Simulation summary

AlB2-type TiB2 in P6/mmm; r2SCAN+D3(BJ)-ATM (remark: doubtful); Drude plasma energy (along c): 3.531 eV
Li2MgHgSb2 in P-4m2; SCAN; calculated smallest direct gap: 0.197 eV
LaIrGa5 in P4/mmm, at the lattice parameters of LaCoGa5; HSE06; density of states within about 0.2 eV of the Fermi level: 0.250 states/eV per atom
monoclinic AlNbO4, +2% equibiaxial strain in (001); LDA; volume: 11.9 Å³/atom
FrInO2 in I-42d, uniaxially strained by -2% along [100]; PET-MAD-S 1.6 (machine-learned potential); volume: 21.9 Å³/atom
TiSi3C4 in P3m1, uniaxially strained by +2.4% along [0001]; PBEsol; lowest optical phonon at the zone centre (negative if imaginary): 102.5 cm⁻¹; mean lattice thermal conductivity at 300 K: 115.8 W/(m K); lattice thermal conductivity across the c axis at 300 K: 153.6 W/(m K); lattice thermal conductivity along the c axis at 300 K: 40.39 W/(m K); mean lattice thermal conductivity at 300 K with a single isotope of each element: 129.4 W/(m K)
Y3PdAg2 in P-3m1; HSE06; bulk modulus: 74 GPa
ScZrSnC in P-3m1; HSEsol; calculated band gap: 0.00 eV
NiAs-type CoSb in P6_3/mmc; PBEsol; formation energy: -0.22 eV/atom [experiment: formation enthalpy -41.8 kJ/mol (γ)]
Cs4Cu4Te3Se in Cm, uniaxially strained by -1.5% along [100]; r²SCAN; lattice constant a: 11.46 Å; lattice constant b: 10.56 Å; lattice constant c: 8.582 Å; density: 4.231 g/cm³; mean distance to the nearest neighbour: 2.846 Å; shortest distance from Se to its first shell of neighbours: 2.270 Å
La2C2N4IBr in Pm; LDA; calculated band gap: 2.57 eV
V2PtS4Se2 in P3m1; rVV10; magnetic moment: 0.24 μB/atom
Ta2VMoC4 in R3m; BEEF-vdW; density of states within about 0.2 eV of the Fermi level: 0.443 states/eV per atom
AlGa2SbO7 in Cm; r²SCAN; electron effective mass: 0.38 m_e
Sr2PtPd in Fm-3m; OFR2; volume: 24.3 Å³/atom
Hf2PtPd in Cmmm; MACE-MPA-0 (machine-learned potential) (remark: without LO-TO splitting); highest zone-center phonon: 130 cm-1